Computed values

| crystal | space group | system | method | result | observed |
|---|---|---|---|---|---|
| Pb2ZrTiO6 | Amm2 | - | PET-OMAD-S+D3(BJ) (machine-learned potential) | mean atomic volume 13 Å3/atom | - |
| In₄GaSbAs₄ | I4mm | - | DFT-PBE | D_calc 6.381 g cm⁻³; mean nearest-neighbor separation 2.753 angstrom; unit-cell edge length a 3.999 angstrom; unit-cell edge length c 30.93 angstrom; mean Sb-site bond distance (CN = 6) 3.140 angstrom | - |
| CrSe2 | - | sheet, +4% uniaxial strain in its plane, at right angles to a shortest lattice vector | DFT-r2SCAN | work function Φ 6.1 eV | - |
| Pb₆S₅Se | P6̄m2 | - | DFT-PBEsol | calculated band gap 1.2 eV | - |
| Ti2InN | P63/mmc | - | DFT-PBEsol | density of electronic states g(E) within roughly 0.2 eV on either side of the Fermi level 0.549 states/eV per atom | - |
| W₂Mn₃Si | P6₃/mmc | -2.4% uniaxial strain along [0001] | AM05 | net spin moment 0.6 μ_B/atom | - |
| Cu3Zn2 | R-3m | - | PET-MAD-S 1.6 (machine-learned potential) | mean atomic volume 12 Å3/atom | - |
| tin monoxide | - | sheet, +2% uniaxial strain along a shortest lattice vector | PET-OMAD-S (machine-learned potential) | strain energy -0.019 meV atom⁻¹; uniaxial stress (tension positive) 0.012 N/m | - |
| In₂AlAs₃ | Pm | +2.4% uniaxial strain along [100] | MACE-MPA-0 (machine-learned potential) | mean atomic volume 28 Å3/atom | - |
| ScZn2Se3F | P-6m2 | at 2 GPa | DFT-r2SCAN | volumetric strain -2.043 % | - |
| RuAg | P6̄m2 | - | PET-OMat-S (machine-learned potential) | formation energy 0.6 eV atom⁻¹ | - |
| cuprous oxide | Pn3̄m | +2.4% biaxial strain in the (001) plane | DFT-PBEsol | average electron effective mass 0.93 mₑ | unstrained Cu2O (Pn-3m): electron mass = 0.96 m_e |
| pyrargyrite silver thioantimonite | - | - | DFT-PBEsol | average electron effective mass 0.41 mₑ | - |
| NaAgO₂ | C2/m | +1.5% shear strain between [010] and [100] | vdW-DF-C09 | wavenumber of the lowest-lying optical phonon at the Brillouin zone centre (negative if imaginary) 160.9 cm⁻¹ | - |
| cubic Laves phase ZrV₂ | - | +1% biaxial strain in the (110) plane | revPBE | density of electronic states g(E) within roughly 0.2 eV on either side of the Fermi level 1.879 states/eV per atom | - |
| B₂NP | R3m | +3% biaxial strain in the (0001) plane | DFT-PBE | wavenumber of the lowest-lying optical phonon at the Brillouin zone centre (negative if imaginary) 293.3 cm⁻¹ | - |